First-principles data

AgAlPbSe4 (I-4) was studied in SCAN+rVV10, where its CBM effective mass equals 0.15 m_0.
Pb4GaNbO8 (Cmmm) (external pressure of 2 GPa) was studied in r2SCAN (remark: doubtful), where its CBM effective mass equals 0.36 m_0.
Within TASK, Ba2CuO2F (R-3m) is found to have a CBM effective mass of 1.23 m_0.
SnSi4O9 (C2) (external pressure of 4.5 GPa) was studied in PBEsol (remark: doubtful), where its CBM effective mass equals 1.50 m_0.
Within r2SCAN, InB2Al2P5 (C222_1) is found to have a CBM effective mass of 0.41 m_0.
Y3TaO7 (Cmcm) was studied in PBEsol (remark: doubtful), where its CBM effective mass equals 0.96 m_0.
CsBiF4 (C2) was studied in HSE06 (remark: doubtful: it relaxed to a cell whose proportions differ from the given one's by over 8%), where its CBM effective mass equals 1.25 m_0.
Within LDA, PbH3Br (Cmc21) is found to have a CBM effective mass of 0.25 m_0.